First-principles data

With HSE06 on r2SCAN geometries, we obtain for Bi on As's site at the Ga core of the perfect 60° dislocation in GaAs in F-43m (Burgers vector 1/2⟨110⟩, line along ⟨110⟩, glide plane (111), core structure: glide set, with a 5/7 ring and a single period, one defect per 16.0 Å of line) (remark: not checked against measurements) an equilibrium charge state q at the dislocation core for EF = E_VBM + Eg/2 of 0.00 e and a most stable charge state in the bulk with the Fermi level at mid-gap of 0.00 e. With HSE06 on r2SCAN geometries, we obtain for Ga_i at the core of the undissociated 60° dislocation in cubic Si in Fd-3m (Burgers vector 1/2⟨110⟩, line along ⟨110⟩, glide plane (111), core structure: glide set, with a 5/7 ring and its core atoms paired along the line, one defect per 15.4 Å of line) (remark: not checked against measurements) an equilibrium charge state q at the dislocation core for EF = E_VBM + Eg/2 of 1 e and a most stable charge state in the bulk with the Fermi level at mid-gap of 1 e.